Calculated properties

According to DFT (r2SCAN), monoclinic lanthanum nitride La6N5 in C2/m has a DOS at EF of 0.31 per eV per atom.